First-principles data

According to r2SCAN+rVV10, amorphous (Ta$_{2}$O$_{5}$)$_{0.78}$(Y$_{2}$O$_{3}$)$_{0.22}$ (remark: a learned potential made the glass; this method failed its lab check; its conductivities tend to be low) has a Allen-Feldman thermal conductivity (600 K) of 0.905 W/(m K).
At the r2SCAN+rVV10 level, amorphous (Al$_{2}$O$_{3}$)$_{0.315}$(La$_{2}$O$_{3}$)$_{0.298}$(MgO)$_{0.387}$ (remark: a learned potential made the glass; this method failed its lab check; its conductivities tend to be low) shows a Allen-Feldman thermal conductivity (600 K) of 0.999 W/(m K).